Computed values

compound & space group & case & method & remark & highest phonon wavenumber at q = 0 (without LO–TO splitting) [1/cm] \\
\hline
YCu$_5$Sb & P4/mmm & - & SevenNet-0 (machine-learned potential) & without LO-TO splitting & 195 \\
NbAsP & C2/m & +2.4% shear strain between [001] and [010] & DFT-r2SCAN & without LO-TO splitting & 375 \\
LaFeF$_6$ & Fm$\bar{3}$m & ε$_{biax}$ = +0.8% in the (110) plane & DFT-HSE06 & without LO-TO splitting & 602 \\
In4GaP2Sb3 & R3m & +2% biaxial strain in the (0001) plane, other dimensions held & DFT-r2SCAN & without LO-TO splitting & 326 \\